HF-adsorbed aminated monoclinic HfO2(001) (7.6 HF/nm² on a surface with 3.8 bridging NH2/nm² and 3.8 bridging OH/nm²), 1.05 nm² slab cell; r²SCAN+rVV10 (remark: a rebuilt layer, which a real surface needn't reach; the starting surface has a lower form); mean net atomic charge (Bader) of added H with 1 N neighbours: 0.46 e; d(H-N), mean for added H bonded to 1 N: 1.042 angstrom